Simulation summary

InGa₂SbAs₂ (Imm2) / HSE06 / enthalpy of formation: -0.32 eV per atom
NaBaAs (F-43m) / vdW-DF-C09 / conduction-band effective mass: 0.20 mₑ
TiZrMoIr (F4̄3m) / PBEsol / elastic modulus C44: 72.98 GPa / polarization-averaged intraband plasma energy: 5.150 eV / mean ρ_0 × λ over crystal directions: 8.006 10⁻¹⁶ Ω m² / polycrystalline Poisson's ratio ν (Hill average): 0.316 / polycrystalline longitudinal elastic wave velocity v_l: 5.399 km/s / transverse acoustic velocity v_T in polycrystalline form: 2.799 km/s
Zr₃Se₂S (R32) / HSE06 / VRH shear modulus G: 87.45 GPa / E_VRH: 216.4 GPa / highest phonon frequency at q = 0 for the cell used in the calculation: 308.4 1/cm / formation energy referenced to the P6̄m2 phases of ZrS and ZrSe: 19.98 meV/atom / polycrystalline Poisson's ratio ν (Hill average): 0.237 / polycrystalline longitudinal elastic wave velocity v_l: 6.135 km/s
CuAuSn (F4̄3m) / SevenNet-0 (machine-learned potential) / average volume per atom: 20.7 Å³ per atom
Al₃Co₂ (P3̄m1) / PET-OMat-S (machine-learned potential) / enthalpy of formation: -0.45 eV per atom
WPt2S6 (C2/m) / SCAN+rVV10 / average volume per atom: 19.6 Å³ per atom
GaAl₂As₃ (I4̄m2), -1.2% biaxial strain in the (110) plane / r2SCAN / strain energy: 2.608 meV/atom / average in-plane stress (σ_xx + σ_yy)/2 (tensile > 0): -1.518 GPa
HfZr₃CN₃ (Pm3̄m) / PBEsol (remark: without LO-TO splitting) / highest optical phonon frequency at Γ: 556 1/cm
Sc3SiC (Pm-3m) / HSE06 (remark: without LO-TO splitting) / highest optical phonon frequency at Γ: 567 1/cm
MgCdO2 (R-3m), +2.4% biaxial strain in the (0001) plane / GLLB-SC / calculated E_g (direct): 3.518 eV
ordered Mg₀.₂₅Zn₀.₇₅O (P4̄3m) / PBEsol / transverse acoustic velocity v_T in polycrystalline form: 2.843 km/s / Debye characteristic temperature from elastic data: 418.5 K
ordered Mg₀.₅Cd₀.₂₅Zn₀.₂₅O (R3̄m), +2% uniaxial strain along [0001] / PBEsol / cell parameter a: 3.057 Å / lattice parameter c: 30.98 Å / mass density: 5.769 g/cc / mean NN distance: 2.157 Å / minimum first-shell coordination distance d_min of Mg: 2.119 Å / distance from Mg to its farthest first-shell neighbor: 2.135 Å
CrAu₄ (C2/m) / HSEsol / magnetization M: 0.00 μB/atom
MgNi₂In (P6₃/mmc) / r2SCAN+rVV10 / average volume per atom: 14.8 Å³ per atom
Fr₂ZnH₄ (I4/mmm) / HSE06 / conduction-band effective mass: 0.32 mₑ